Calculated properties

According to r2SCAN meta-GGA, LaPtAuIn (R3m) has a basal-plane resistivity scaling figure of merit (ρ0λ) of 11.20 10⁻¹⁶ Ω m² and a ρλ product along [001] of 21.35 10⁻¹⁶ Ω m².

According to PET-OMat-S (machine-learned potential), Ir4PdPt3 (I4/mmm) (lattice fixed to that of Co4PdPt3) (remark: without LO-TO splitting) has an ω_max(Γ) of 277 cm-1.